With r2SCAN+rVV10, we obtain for tetrakis(dimethylamido)hafnium adsorbed on a full inhibitor layer of CF3COOH (bound by CF3COOH → C2O2F3* + ½ H2; 6.3 per nm²), less one molecule per cell, on clean ruthenium (0001) surface (1.57 nm² of surface per supercell) (remark: the adsorbed precursor is ionized, so this holds only at about one per cell) a nearest-neighbour distance from the molecule's H to inhibitor F of 2.47 Å, a vertical distance of the precursor's Hf above the undisturbed layer's highest heavy atom of 3.6 Å and a Bader net charge of the adsorbate of 0.41 e.